According to r²SCAN, orthorhombic BaIrGe$_3$ [Cmmm, No. 65] has a density of 7.96 g/cm³, a decomposition energy ΔE$_d$ (compound minus competing phases) of 152 meV atom⁻¹, a cohesive energy of 4.57 eV atom⁻¹ and a D(E$_F$) of 0.42 per eV per atom.
At the r²SCAN level, orthorhombic Mg$_2$Zn$_7$InSbTeO$_{16}$ [C222$_1$, No. 20] shows a density of 5.89 g/cm³, a decomposition energy ΔE$_d$ (compound minus competing phases) of 11 meV atom⁻¹ and a cohesive energy of 4.16 eV atom⁻¹.